| Compound | Space group | Functional | d(log moment)/d(log volume) | Bulk modulus (K) [GPa] | expt. |
|---|---|---|---|---|---|
| Ba2InO4 | I4/mmm | r2SCAN | 0.20 | 98.6 | - |
| tetragonal CoPt3 | P4/mmm | r2SCAN | 0.28 | 250 | - |
| tetragonal Ba3LaIn4 | P4/mmm | r2SCAN | 5.15 | 28.2 | - |
| monoclinic CaCuF6 | C2/m | r2SCAN | 0.31 | 31.6 | - |
| rhombohedral LaCo2Si | R-3m | r2SCAN | 0.95 | 94.0 | - |
| orthorhombic Sc8Mg | Fmmm | r2SCAN | 0.08 | 53.5 | - |
| trigonal TiCr3Ga2C2 | P3m1 | r2SCAN | 1.41 | 136 | - |
| orthorhombic V6Cr5Fe | Immm | r2SCAN | 3.95 | 130 | - |
| orthorhombic W2CoRh5 | Amm2 | r2SCAN | 1.65 | 293 | - |
| monoclinic La4MgGa | Pm | r2SCAN | 4.00 | 34.5 | - |
| monoclinic Ag3CrF7 | Cm | r²SCAN+U | 0.07 | 57.8 | - |
| tetragonal Sc4CoAu3 | P4/mmm | r2SCAN | 1.21 | 112 | - |
| Ni5Ir4 | I4/mmm | r2SCAN | 3.34 | 273 | - |
| tetragonal V4Co5 | I4/mmm | r2SCAN | 3.40 | 183 | - |
| orthorhombic Cr3SiB4 | Pmmm | r2SCAN | 2.51 | 271 | - |
| hexagonal Ti6CuGa2 | P-62m | r2SCAN | 3.77 | 124 | - |
| tetragonal La4InSb2 | I-42d | r²SCAN+rVV10 | 9.13 | 52.3 | - |
| MoPd6Zn | P4/mmm | r2SCAN | 3.12 | 192 | - |
| NbCoAl2 | P4/mmm | r2SCAN | 2.69 | 160 | - |
| orthorhombic AgCuF3 | Imma | r2SCAN | 0.03 | 103 | - |
| monoclinic Fe5CoGe6 | P2/m | r2SCAN | 1.62 | 122 | - |
| tetragonal Co3Al2Si | P4/mmm | r2SCAN | 1.76 | 205 | - |
| monoclinic dichromium nitride | P2/c | r2SCAN | 1.15 | 149 | Cr2N (P-31m): bulk modulus 275 GPa |
| tetragonal WFe14Al | P4/mmm | r2SCAN | 0.76 | 174 | - |